DFT results

r2SCAN shifted to the HSE06 gap predicts that In2PaNbO8 (Cmmm) has a direct optical absorption onset E_onset at 1 μm⁻¹ of 4.62 eV, a theoretical excess of the optical onset over the energy gap of 0.43 eV, a direct optical absorption onset E_onset at 10 μm⁻¹ of 5.04 eV, a direct optical absorption coefficient α at λ = 589 nm of 0.00 per μm and an ideal solar cell efficiency for a 0.5 μm thick absorber with direct absorption only of 0.0 %.
r2SCAN+U+rVV10 shifted to the HSE06 gap gives monoclinic C6H10CoO6 (No. 15) a direct optical absorption onset E_onset at 1 μm⁻¹ of 3.66 eV, a theoretical excess of the optical onset over the energy gap of 0.02 eV, a direct optical absorption onset E_onset at 10 μm⁻¹ of 3.70 eV, a direct optical absorption coefficient α at λ = 589 nm of 0.00 per μm and an ideal solar cell efficiency for a 0.5 μm thick absorber with direct absorption only of 0.7 %.
r2SCAN shifted to the HSE06 gap gives monoclinic BaCeGeO5 (No. 15) a direct optical absorption onset E_onset at 1 μm⁻¹ of 4.49 eV, a theoretical excess of the optical onset over the energy gap of 0.29 eV, a direct optical absorption onset E_onset at 10 μm⁻¹ of 4.73 eV, a direct optical absorption coefficient α at λ = 589 nm of 0.00 per μm and an ideal solar cell efficiency for a 0.5 μm thick absorber with direct absorption only of 0.0 %.
r2SCAN+U shifted to the HSE06 gap gives orthorhombic Li3VF6 (No. 33) a direct optical absorption onset E_onset at 1 μm⁻¹ of 7.17 eV, a theoretical excess of the optical onset over the energy gap of 3.49 eV, a direct optical absorption onset E_onset at 10 μm⁻¹ of 7.39 eV, a direct optical absorption coefficient α at λ = 589 nm of 0.00 per μm and an ideal solar cell efficiency for a 0.5 μm thick absorber with direct absorption only of 0.1 %.
r2SCAN shifted to the HSE06 gap gives rhombohedral K2Ca(TeO3)2 (No. 166) a direct optical absorption onset E_onset at 1 μm⁻¹ of 4.93 eV, a theoretical excess of the optical onset over the energy gap of 0.04 eV, a direct optical absorption onset E_onset at 10 μm⁻¹ of 4.96 eV, a direct optical absorption coefficient α at λ = 589 nm of 0.00 per μm and an ideal solar cell efficiency for a 0.5 μm thick absorber with direct absorption only of 0.0 %.
r2SCAN shifted to the HSE06 gap gives trigonal Sr6N3H2Cl (No. 164) a direct optical absorption onset E_onset at 1 μm⁻¹ of 2.89 eV, a theoretical excess of the optical onset over the energy gap of 0.08 eV, a direct optical absorption onset E_onset at 10 μm⁻¹ of 3.26 eV, a direct optical absorption coefficient α at λ = 589 nm of 0.00 per μm and an ideal solar cell efficiency for a 0.5 μm thick absorber with direct absorption only of 5.8 %.
r2SCAN+rVV10 shifted to the HSE06 gap predicts that C7H6AgN5 (P21/c) has a direct optical absorption onset E_onset at 1 μm⁻¹ of 3.87 eV, a theoretical excess of the optical onset over the energy gap of 0.00 eV, a direct optical absorption onset E_onset at 10 μm⁻¹ of 3.92 eV, a direct optical absorption coefficient α at λ = 589 nm of 0.00 per μm and an ideal solar cell efficiency for a 0.5 μm thick absorber with direct absorption only of 0.1 %.
r2SCAN+rVV10 shifted to the HSE06 gap gives monoclinic C10H8Cl2CuN2 (No. 15) a direct optical absorption onset E_onset at 1 μm⁻¹ of 3.72 eV, a theoretical excess of the optical onset over the energy gap of 0.55 eV, a direct optical absorption onset E_onset at 10 μm⁻¹ of 4.25 eV, a direct optical absorption coefficient α at λ = 589 nm of 0.00 per μm and an ideal solar cell efficiency for a 0.5 μm thick absorber with direct absorption only of 0.8 %.
r2SCAN shifted to the HSE06 gap gives tetragonal CuGaGeS4 (No. 82) a direct optical absorption onset E_onset at 1 μm⁻¹ of 2.79 eV, a theoretical excess of the optical onset over the energy gap of 0.03 eV, a direct optical absorption onset E_onset at 10 μm⁻¹ of 3.14 eV, a direct optical absorption coefficient α at λ = 589 nm of 0.00 per μm and an ideal solar cell efficiency for a 0.5 μm thick absorber with direct absorption only of 7.1 %.
r2SCAN+rVV10 shifted to the HSE06 gap predicts that monoclinic Rb3Ce2YS6 (No. 12) has a direct optical absorption onset E_onset at 1 μm⁻¹ of 3.02 eV, a theoretical excess of the optical onset over the energy gap of 0.08 eV, a direct optical absorption onset E_onset at 10 μm⁻¹ of 5.42 eV, a direct optical absorption coefficient α at λ = 589 nm of 0.00 per μm and an ideal solar cell efficiency for a 0.5 μm thick absorber with direct absorption only of 3.7 %.
r2SCAN shifted to the HSE06 gap predicts that Ag6W3O8(TeO3)4 (C2/c) has a direct optical absorption onset E_onset at 1 μm⁻¹ of 3.94 eV, a theoretical excess of the optical onset over the energy gap of 0.05 eV, a direct optical absorption onset E_onset at 10 μm⁻¹ of 4.06 eV, a direct optical absorption coefficient α at λ = 589 nm of 0.00 per μm and an ideal solar cell efficiency for a 0.5 μm thick absorber with direct absorption only of 0.1 %.
r2SCAN+U+rVV10 shifted to the HSE06 gap gives monoclinic CsCdMnCl5 (No. 15) a direct optical absorption onset E_onset at 1 μm⁻¹ of 4.66 eV, a theoretical excess of the optical onset over the energy gap of 0.21 eV, a direct optical absorption onset E_onset at 10 μm⁻¹ of 5.82 eV, a direct optical absorption coefficient α at λ = 589 nm of 0.00 per μm and an ideal solar cell efficiency for a 0.5 μm thick absorber with direct absorption only of 0.0 %.
r2SCAN+rVV10 shifted to the HSE06 gap gives triclinic AgGaI3Br (No. 1) a direct optical absorption onset E_onset at 1 μm⁻¹ of 3.54 eV, a theoretical excess of the optical onset over the energy gap of 0.07 eV, a direct optical absorption onset E_onset at 10 μm⁻¹ of 3.84 eV, a direct optical absorption coefficient α at λ = 589 nm of 0.00 per μm and an ideal solar cell efficiency for a 0.5 μm thick absorber with direct absorption only of 1.1 %.
r2SCAN shifted to the HSE06 gap predicts that tetragonal Na4PuO5 (No. 87) has a direct optical absorption onset E_onset at 1 μm⁻¹ of 3.10 eV, a theoretical excess of the optical onset over the energy gap of 0.24 eV, a direct optical absorption onset E_onset at 10 μm⁻¹ of 4.16 eV, a direct optical absorption coefficient α at λ = 589 nm of 0.00 per μm and an ideal solar cell efficiency for a 0.5 μm thick absorber with direct absorption only of 1.2 %.
r2SCAN shifted to the HSE06 gap + spin-orbit coupling predicts that trigonal BiCl3 (No. 162) has a direct optical absorption onset E_onset at 1 μm⁻¹ of 3.11 eV, a theoretical excess of the optical onset over the energy gap of 0.10 eV, a direct optical absorption onset E_onset at 10 μm⁻¹ of 3.47 eV, a direct optical absorption coefficient α at λ = 589 nm of 0.00 per μm and an ideal solar cell efficiency for a 0.5 μm thick absorber with direct absorption only of 3.5 %.
r2SCAN shifted to the HSE06 gap predicts that monoclinic BaCO3 (P21/m) has a direct optical absorption onset E_onset at 1 μm⁻¹ of 7.22 eV, a theoretical excess of the optical onset over the energy gap of 0.95 eV, a direct optical absorption onset E_onset at 10 μm⁻¹ of 7.87 eV, a direct optical absorption coefficient α at λ = 589 nm of 0.00 per μm and an ideal solar cell efficiency for a 0.5 μm thick absorber with direct absorption only of 0.0 %.
r2SCAN+rVV10 shifted to the HSE06 gap predicts that triclinic C32H36Al2Cl2CrN2S2 (No. 2) has a direct optical absorption onset E_onset at 1 μm⁻¹ of 4.59 eV, a theoretical excess of the optical onset over the energy gap of 0.82 eV, a direct optical absorption onset E_onset at 10 μm⁻¹ of 4.93 eV, a direct optical absorption coefficient α at λ = 589 nm of 0.00 per μm and an ideal solar cell efficiency for a 0.5 μm thick absorber with direct absorption only of 0.1 %.
r2SCAN shifted to the HSE06 gap predicts that trigonal RbK2Gd(AsO4)2 (No. 164) has a direct optical absorption onset E_onset at 1 μm⁻¹ of 6.05 eV, a theoretical excess of the optical onset over the energy gap of 0.30 eV, a direct optical absorption onset E_onset at 10 μm⁻¹ of 6.93 eV, a direct optical absorption coefficient α at λ = 589 nm of 0.00 per μm and an ideal solar cell efficiency for a 0.5 μm thick absorber with direct absorption only of 0.0 %.
r2SCAN+U+rVV10 shifted to the HSE06 gap gives monoclinic Ca5MnCl12 (No. 12) a direct optical absorption onset E_onset at 1 μm⁻¹ of 6.60 eV, a theoretical excess of the optical onset over the energy gap of 0.87 eV, a direct optical absorption onset E_onset at 10 μm⁻¹ of 7.02 eV, a direct optical absorption coefficient α at λ = 589 nm of 0.00 per μm and an ideal solar cell efficiency for a 0.5 μm thick absorber with direct absorption only of 0.0 %.
r2SCAN+rVV10 shifted to the HSE06 gap gives tetragonal MgCdIn2Cl6 (No. 99) a direct optical absorption onset E_onset at 1 μm⁻¹ of 4.33 eV, a theoretical excess of the optical onset over the energy gap of 0.89 eV, a direct optical absorption onset E_onset at 10 μm⁻¹ of 4.62 eV, a direct optical absorption coefficient α at λ = 589 nm of 0.00 per μm and an ideal solar cell efficiency for a 0.5 μm thick absorber with direct absorption only of 0.0 %.
r2SCAN+U shifted to the HSE06 gap gives RaMnP2O7 (P-1) a direct optical absorption onset E_onset at 1 μm⁻¹ of 6.21 eV, a theoretical excess of the optical onset over the energy gap of 0.84 eV, a direct optical absorption onset E_onset at 10 μm⁻¹ of 7.63 eV, a direct optical absorption coefficient α at λ = 589 nm of 0.00 per μm and an ideal solar cell efficiency for a 0.5 μm thick absorber with direct absorption only of 0.0 %.
r2SCAN shifted to the HSE06 gap gives trigonal K2Bi2Al2O7 (No. 164) a direct optical absorption onset E_onset at 1 μm⁻¹ of 4.76 eV, a theoretical excess of the optical onset over the energy gap of 0.26 eV, a direct optical absorption onset E_onset at 10 μm⁻¹ of 4.94 eV, a direct optical absorption coefficient α at λ = 589 nm of 0.00 per μm and an ideal solar cell efficiency for a 0.5 μm thick absorber with direct absorption only of 0.0 %.
r2SCAN+U shifted to the HSE06 gap predicts that orthorhombic Nd3FeO6 (No. 36) (remark: 4f levels left out) has a direct optical absorption onset E_onset at 1 μm⁻¹ of 4.80 eV, a theoretical excess of the optical onset over the energy gap of 0.53 eV, a direct optical absorption onset E_onset at 10 μm⁻¹ of 4.96 eV, a direct optical absorption coefficient α at λ = 589 nm of 0.00 per μm and an ideal solar cell efficiency for a 0.5 μm thick absorber with direct absorption only of 0.0 %.
r2SCAN+rVV10 shifted to the HSE06 gap gives C40H24N2Ni2O10 (P-1) a direct optical absorption onset E_onset at 1 μm⁻¹ of 3.90 eV, a theoretical excess of the optical onset over the energy gap of 0.27 eV, a direct optical absorption onset E_onset at 10 μm⁻¹ of 4.23 eV, a direct optical absorption coefficient α at λ = 589 nm of 0.00 per μm and an ideal solar cell efficiency for a 0.5 μm thick absorber with direct absorption only of 0.2 %.
r2SCAN+rVV10 shifted to the HSE06 gap predicts that triclinic C4H7CdN3O6S (No. 2) has a direct optical absorption onset E_onset at 1 μm⁻¹ of 4.36 eV, a theoretical excess of the optical onset over the energy gap of 0.11 eV, a direct optical absorption onset E_onset at 10 μm⁻¹ of 5.26 eV, a direct optical absorption coefficient α at λ = 589 nm of 0.00 per μm and an ideal solar cell efficiency for a 0.5 μm thick absorber with direct absorption only of 0.0 %.
r2SCAN+rVV10 shifted to the HSE06 gap gives C17H18O2 (P21) a direct optical absorption onset E_onset at 1 μm⁻¹ of 4.46 eV, a theoretical excess of the optical onset over the energy gap of 0.04 eV, a direct optical absorption onset E_onset at 10 μm⁻¹ of 5.08 eV, a direct optical absorption coefficient α at λ = 589 nm of 0.00 per μm and an ideal solar cell efficiency for a 0.5 μm thick absorber with direct absorption only of 0.0 %.
r2SCAN+rVV10 shifted to the HSE06 gap predicts that triclinic C18H16O5 (No. 2) has a direct optical absorption onset E_onset at 1 μm⁻¹ of 3.83 eV, a theoretical excess of the optical onset over the energy gap of 0.02 eV, a direct optical absorption onset E_onset at 10 μm⁻¹ of 3.95 eV, a direct optical absorption coefficient α at λ = 589 nm of 0.00 per μm and an ideal solar cell efficiency for a 0.5 μm thick absorber with direct absorption only of 0.2 %.
r2SCAN shifted to the HSE06 gap predicts that orthorhombic NaLiMoO4 (No. 63) has a direct optical absorption onset E_onset at 1 μm⁻¹ of 5.95 eV, a theoretical excess of the optical onset over the energy gap of 0.18 eV, a direct optical absorption onset E_onset at 10 μm⁻¹ of 6.02 eV, a direct optical absorption coefficient α at λ = 589 nm of 0.00 per μm and an ideal solar cell efficiency for a 0.5 μm thick absorber with direct absorption only of 0.0 %.
r2SCAN shifted to the HSE06 gap + spin-orbit coupling gives Pb2(SO4)F2 (C2/c) a direct optical absorption onset E_onset at 1 μm⁻¹ of 4.66 eV, a theoretical excess of the optical onset over the energy gap of 0.13 eV, a direct optical absorption onset E_onset at 10 μm⁻¹ of 5.05 eV, a direct optical absorption coefficient α at λ = 589 nm of 0.00 per μm and an ideal solar cell efficiency for a 0.5 μm thick absorber with direct absorption only of 0.0 %.
r2SCAN shifted to the HSE06 gap gives Li2ZnSiSe4 (Pc) a direct optical absorption onset E_onset at 1 μm⁻¹ of 3.89 eV, a theoretical excess of the optical onset over the energy gap of 0.13 eV, a direct optical absorption onset E_onset at 10 μm⁻¹ of 4.20 eV, a direct optical absorption coefficient α at λ = 589 nm of 0.00 per μm and an ideal solar cell efficiency for a 0.5 μm thick absorber with direct absorption only of 0.1 %.
r2SCAN shifted to the HSE06 gap gives rhombohedral RbCeON (No. 160) a direct optical absorption onset E_onset at 1 μm⁻¹ of 3.21 eV, a theoretical excess of the optical onset over the energy gap of 0.04 eV, a direct optical absorption onset E_onset at 10 μm⁻¹ of 3.25 eV, a direct optical absorption coefficient α at λ = 589 nm of 0.00 per μm and an ideal solar cell efficiency for a 0.5 μm thick absorber with direct absorption only of 2.7 %.
r2SCAN+rVV10 shifted to the HSE06 gap gives AuCl (P42/ncm) a direct optical absorption onset E_onset at 1 μm⁻¹ of 3.26 eV, a theoretical excess of the optical onset over the energy gap of 0.34 eV, a direct optical absorption onset E_onset at 10 μm⁻¹ of 3.92 eV, a direct optical absorption coefficient α at λ = 589 nm of 0.00 per μm and an ideal solar cell efficiency for a 0.5 μm thick absorber with direct absorption only of 3.2 %.